Simulation summary

Crystal & Symmetry & Theory & ΔH$_{f}$ [eV atom⁻¹] \\
\hline
Pd$_{4}$AuHg$_{3}$ & P4/mmm & r2SCAN & -0.23 \\
K$_{6}$Si$_{2}$H$_{5}$S$_{4}$F & P2$_{1}$ & HSE06 & -0.98 \\